Calculated properties

When (As4SeS2)(As4S3)2 in No. 2 is calculated with r²SCAN+D4, the shear modulus is 6 GPa and the Young's modulus (Y) is 14 GPa.
When V3Fe in No. 225 is calculated with DFT (r2SCAN), the shear modulus is 68 GPa and the Young's modulus (Y) is 175 GPa.
When Nb2ReRuAu2 in No. 51 is calculated with DFT (r2SCAN), the shear modulus is 50 GPa and the Young's modulus (Y) is 140 GPa.
When PbSnTe2 in Pmc21 is calculated with r²SCAN+rVV10, the shear modulus is 15 GPa and the Young's modulus (Y) is 38 GPa.